Computed values

Crystal, Symmetry, System, Functional, Remark, Valence band maximum below the vacuum level [eV]
KNaPrNbO5, P4/nmm, "(100) surface, ending in 2 O over KNaPrNbO, from the bulk band edges", HSE06, 4f levels left out, 5.08